* H2O adsorbed on a free monolayer of MoS2, with one top S in 16 missing, coverage 0.72 per nm², intact: r2SCAN+rVV10 minimum nonbonded H(ads)···S(surf) distance 2.84 Å, maximum change in O–H bond length upon adsorption 0.003 Å